Calculated properties

DLPNO-CCSD(T)/CBS//B3LYP-D4 plus ωB97M-V/SMD solvation run on F⁻-mediated splitting of WO2(OH)-OWO2OH (WO3 model cluster) at its W–O bond under aqueous conditions, 3 extra explicit H2O, [etchant] = 1 M, incoming ligand coordinates to the metal first (remark: this method missed its lab check; the metal has fewer neighbors than in many solids, so may react far more easily than its film; the metal may hold too few waters; ωB97M-V's barriers on metals are below measured ones; forms with a further bridge, which can be much lower, were left out) finished: Gibbs free energy barrier at 25 °C (largest rise from the reactants or any preceding minimum) = 29.8 kJ mol⁻¹, log10 of the Eyring rate constant per bond (s⁻¹) at 25 °C and 1 M etchant = 7.6
DLPNO-CCSD(T)/CBS//B3LYP-D4 plus ωB97M-V/SMD solvation run on aqueous oxidation of the Si-Sb bond of SiH2(OH)-SbH2 (a cluster model of antimony-doped silicon) by HO2⁻, 3 extra explicit H2O, [etchant] = 1 M, multistep oxidation pathway (remark: this method missed its lab check) finished: Gibbs free energy barrier at 25 °C (largest rise from the reactants or any preceding minimum) = 36.6 kJ mol⁻¹, log10 of the Eyring rate constant per bond (s⁻¹) at 25 °C and 1 M etchant = 6.4